DFT results

When the bound vacancy–argon pair in cubic Cu (space group No. 225) (Ar adjacent to 12 Cu) is calculated with r2SCAN, the minimum Ar-Cu distance is 2.68 Å and the Ar offset from the closest perfect-lattice Cu position (a vacancy) is 0.00 Å.